First-principles data

* ordered Ge0.9Si0.1 in I-4, No. 82: GFN1-xTB (tight binding) (remark: without LO-TO splitting) maximum zone-center phonon frequency (no LO-TO splitting) 298 cm-1
* Ru2PtNiAl4 in P4mm, No. 99: PET-OMat-S (machine-learned potential) (remark: without LO-TO splitting) maximum zone-center phonon frequency (no LO-TO splitting) 380 cm-1
* U2N2Te in P-3m1, No. 164: PBEsol (remark: without LO-TO splitting) maximum zone-center phonon frequency (no LO-TO splitting) 430 cm-1
* Hg2SiS4 in I-42m, No. 121: vdW-DF2 (remark: without LO-TO splitting) maximum zone-center phonon frequency (no LO-TO splitting) 461 cm-1
* ScSnN2 in P4/mmm, No. 123: PET-OMAD-S (machine-learned potential) (remark: without LO-TO splitting) maximum zone-center phonon frequency (no LO-TO splitting) 416 cm-1
* ordered ZrI2.5Cl0.5 in Amm2, No. 38: PET-OMat-S+D3(BJ) (machine-learned potential) (remark: without LO-TO splitting) maximum zone-center phonon frequency (no LO-TO splitting) 281 cm-1
* Rb4HfS4 in I-42m, No. 121: PET-OMat-S (machine-learned potential) (remark: without LO-TO splitting) maximum zone-center phonon frequency (no LO-TO splitting) 350 cm-1
* TaMn4Au in F-43m: MACE-MPA-0 (machine-learned potential) (remark: without LO-TO splitting) maximum zone-center phonon frequency (no LO-TO splitting) 211 cm-1